calcium bismuth hafnium oxide CaBi$_2$HfO$_6$ (R3, rhombohedral), T/K = 300; DFT (r2SCAN); cubic forces at classical thermal displacements percent of harmonic: 16; four phonon percent of heat carrying phonons scattering: 16; tunnelling percent of conductivity: 24